Calculated properties

At the DFT-r2SCAN level, B4Ga2Mo2Ta (P4_2/mmc) shows a bulk modulus B of 250 GPa.